Computed values

Crystal  Symmetry  System  experiment  Theory  Remark  Result
GaAsO4  I-4  -  -  TASK  -  electron effective mass 0.62 m0
Cu2Ga2Se3Te  C2  -  -  DFT-PBEsol  without LO-TO splitting  highest phonon wavenumber at q = 0 (without LO–TO splitting) 238 cm⁻¹
Sc4Sb2AsTe  Cmmm  -  -  DFT-PBEsol  -  E_f -1.17 eV/atom
tungsten disilicide  Fmmm  -  WSi2 (C11b, I4/mmm): density = 9870 kg/m³, or 9.87 g/cm³  DFT-r2SCAN  -  unit cell dimension a 4.542 Å; length of lattice vector b 4.543 Å; cell parameter along the c axis 7.802 Å; D_calc 9.901 g/cm3; ⟨dNN⟩ 2.587 Å; mean Si–neighbor distance (10 nearest neighbors) 2.615 Å
ordered Zr0.5Hf0.5N  R-3m  same cell size and shape as YHfN2  -  r2SCAN+SOC  -  DOS near EF (about ±0.2 eV) 0.333 states/eV per atom; mean Fermi speed 7.409 10⁵ m/s
BaZn3Si  R3m  -  -  DFT-PBEsol  -  V/N 22.2 Å³ per atom
NaTlFe2S4  C2  -  -  PBEsol+SOC  -  maximum site-projected spin moment 2.288 μ_B; highest atom-resolved orbital moment mL in absolute value 0.032 μ_B
wolframite-type gallium tantalate  -  +1% [100] uniaxial strain  -  DFT-r2SCAN  -  V/N 10.6 Å³ per atom
Ge2Sn2S3Se  R3m  under +1.12% shear between [1-100] and [0001]  -  DFT-PBEsol  -  ⟨dNN⟩ 2.675 Å; shortest Sn–X distance (X in the first shell) 2.732 Å; longest center-to-vertex distance in the Sn coordination polyhedron 3.095 Å
ScSbO4  Cmmm  -1% (010) biaxial strain  -  DFT-PBEsol  -  elastic strain energy 4.405 meV per atom; avg. in-plane stress (+ = tension) -5.841 GPa
MoIrAl  Imma  -  -  MACE-MPA-0 (machine-learned potential)  -  lowest zone-centre optic mode frequency (negative when imaginary) -40.13 cm⁻¹
YRhS  F-43m  -  -  DFT-r2SCAN  -  E_f -1.15 eV/atom